Calculated properties

According to DFT-PBE, tetragonal indium phosphide [I-4m2, No. 119] has a cell parameter a of 4.234 Å, a lattice constant c of 5.909 Å, a theoretical density of 4.572 g/cm^3, a ⟨dNN⟩ of 2.581 Å and an average bond length from P to its 4 closest atoms of 2.581 Å. Experiment gives InP (zincblende, F-43m) a density of 4.78 g/cm³.
At the SCAN level, a monoclinic Ga5As3Sb2(010) slab [Cm, No. 8] (4.2 Å film) shows an electron affinity χ of 3.88 eV.
According to PET-OMAD-S (machine-learned potential), tetragonal BaSrSi4 [I-4m2, No. 119] (remark: without LO-TO splitting) has a top zone-centre optical mode of 431 cm^-1.
At the DFT-PBEsol level, orthorhombic TaMo2N3 [Pmm2, No. 25] (remark: doubtful: it includes the strain energy of another functional's geometry) shows a formation energy per atom of -1.02 eV/atom.
According to r²SCAN+SOC, trigonal BaCaGa4P4 [P-3m1, No. 164] has an electronic DOS in a window of about ±0.4 eV centered on the Fermi energy of 0.040 states/eV per atom.
According to DFT (LDA), a neutral vacancy on the N sublattice (next to 4 Sc and 2 Y) in monoclinic Sc2Y3AlN6 [P2/m, No. 10] (24-atom cell, from the pure elements) (remark: doubtful: it includes the strain energy of another functional's geometry) has a formation enthalpy of 3.80 eV.
At the MACE-MPA-0 (machine-learned potential) level, monoclinic HfSnO4 [C2/m, No. 12] shows an atomic volume of 14.1 Å^3/atom.
At the r²SCAN+rVV10 level, cubic ZnCdIn4O8 [F-43m, No. 216] (remark: doubtful: it includes the strain energy of another functional's geometry) shows a formation energy referenced to the Fd-3m phases of CdIn2O4 and ZnIn2O4 of 11.74 meV/atom.